Computed values

[r2SCAN+U] triclinic CuV2O6 (space group P-1): energy of formation = -1.99 eV/atom
[DFT-r2SCAN] Sr2Ir5B4 (space group Fmmm): energy of formation = -0.65 eV/atom